HSE06+SOC predicts that SnSiSe4 in P-42c, no. 112 has a 600 K thermoelectric power (TEP) without doping of -866 uV/K. r²SCAN+SOC gives Sr2CuZn2P3 in P63/mmc, no. 194 (remark: The undoped crystal's own electrons and holes change the coefficient by 10 μV/K or more up to 10¹⁹ per cm³ at 600 K and up to 10²⁰ at 900 K, and the second set's often at heavier doping and lower temperature too. Those values hang on the gap, and on giving electrons and holes the same relaxation time. r2SCAN usually makes a gap too narrow. HSE06 gives these bands a gap of 0.81 eV) a 600 K thermoelectric power (TEP) without doping of 42 uV/K and a 900 K thermoelectric power (TEP) without doping of 22 uV/K. r²SCAN+SOC predicts that YAsOSe2 in P4/nmm, no. 129 (remark: The undoped crystal's own electrons and holes change the coefficient by 10 μV/K or more up to 10¹⁸ per cm³ at 300 K, up to 10¹⁹ at 600 K and up to 10²⁰ at 900 K, and the second set's often at heavier doping and lower temperature too. Those values, of which some even have their sign reversed, hang on the gap, and on giving electrons and holes the same relaxation time. r2SCAN usually makes a gap too narrow) has an undoped thermopower at 600 K with ∇T along a of -8 uV/K. r²SCAN+SOC gives Ba2Ca2P2O in I4/mmm, no. 139 (remark: The undoped crystal's own electrons and holes change the coefficient by 10 μV/K or more up to 10¹⁸ per cm³ at 900 K, and the second set's often at heavier doping and lower temperature too. Those values hang on the gap, and on giving electrons and holes the same relaxation time. r2SCAN usually makes a gap too narrow. HSE06 gives these bands a gap of 1.09 eV) a Sc (undoped, 900 K) of -87 uV/K. HSE06+SOC gives Cu2ZrTeSeS in C2/m a S (undoped, highest-σ direction, 300 K) of 608 uV/K and an intrinsic thermopower along the second most conductive direction at 300 K of 923 uV/K. r²SCAN+SOC predicts that Ge3TeSe2 in P21/m, no. 11 (remark: The undoped crystal's own electrons and holes change the coefficient by 10 μV/K or more up to 10¹⁸ per cm³ at 300 K, up to 10¹⁹ at 600 K and up to 10²⁰ at 900 K, and the second set's often at heavier doping and lower temperature too. Those values, of which some even have their sign reversed, hang on the gap, and on giving electrons and holes the same relaxation time. r2SCAN usually makes a gap too narrow. HSE06 gives these bands a gap of 0.42 eV) has an intrinsic thermopower along the second most conductive direction at 900 K of -104 uV/K. r²SCAN+SOC gives IrAsS4 in C2/m, no. 12 (remark: The undoped crystal's own electrons and holes change the coefficient by 10 μV/K or more up to 10¹⁹ per cm³ at 600 K and up to 10²⁰ at 900 K, and the second set's often at heavier doping and lower temperature too. Those values, of which some even have their sign reversed, hang on the gap, and on giving electrons and holes the same relaxation time. r2SCAN usually makes a gap too narrow. HSE06 gives these bands a gap of 0.91 eV) an undoped Seebeck coefficient along the third-best conducting direction at 300 K of -23 uV/K and an undoped Seebeck coefficient along the third-best conducting direction at 600 K of 19 uV/K. r²SCAN+SOC predicts that BaPt4As6 in C2/c, no. 15 (remark: The undoped crystal's own electrons and holes change the coefficient by 10 μV/K or more up to 10¹⁸ per cm³ at 600 K and up to 10¹⁹ at 900 K, and the second set's often at heavier doping and lower temperature too. Those values, of which some even have their sign reversed, hang on the gap, and on giving electrons and holes the same relaxation time. r2SCAN usually makes a gap too narrow. HSE06 gives these bands a gap of 0.64 eV) has an intrinsic thermopower along the second most conductive direction at 900 K of 10 uV/K.